TaMo₄Si (space group P4₂/mmc), (001) facet by DFT-r2SCAN -> work function 4.17 eV
Ni2Ge (space group P-62m), (10-11) surface, no spin by DFT-PBEsol -> work function 4.69 eV
Pt2Zn (space group Pnma), (012) surface by DFT-r2SCAN -> work function 5.05 eV
TlTiTe₂ (space group P-3m1), (10-10) facet by DFT-r2SCAN -> work function 4.31 eV
PbSn₂Te₄ (space group R-3m), (0001) facet by r2SCAN+rVV10 -> work function 5.07 eV
Re₃Pt₄ (space group P6₃/m), (11-20) facet by DFT-r2SCAN -> work function 4.88 eV
ScCo (space group Pm-3m), (221) facet by DFT-r2SCAN -> work function 3.48 eV
Sc₂GeS (space group R-3m), (10-14) facet by DFT-r2SCAN -> work function 4.01 eV
ScAl₂Se₄ (space group R-3m), (0001) facet by r2SCAN+rVV10 -> work function 3.06 eV
tetragonal Mo₂B, (112) facet by DFT-r2SCAN -> work function 3.87 eV
Hf₂BN (space group P6₃/mmc), (10-13) facet by DFT-r2SCAN -> work function 3.76 eV
Zr₃SiN (space group Cmcm), (011) facet by DFT-r2SCAN -> work function 3.56 eV